Hg6Te5Se in Pm by PET-OMat-S+D3(BJ) (machine-learned potential) → mean atomic volume 34.2 Å³/atom